DFT results

Within r²SCAN+rVV10, 6-atom Nb cluster on α-SiO2(101) (cristobalite) with a surface F density of 4.9 nm⁻² (lowest-energy isomer identified, without surface reaction) (remark: this method missed its lab check; rests on an intact structure that is metastable against reacting with the surface) is found to have a −E_form per atom of the adsorbed cluster, relative to isolated adatoms (positive = stable) of 3.61 eV, an energy cost of splitting off one atom as an isolated adatom of 4.55 eV, an excess energy per atom relative to the bulk metal of 2.71 eV, a per-atom atomisation energy of the adsorbed cluster into gas-phase atoms, leaving the clean slab of 4.05 eV, an energy cost of dividing into two surface-bound clusters with 4 and 2 atoms of 5.35 eV and an energy cost of dividing into two surface-bound clusters with 3 and 3 atoms of 5.39 eV.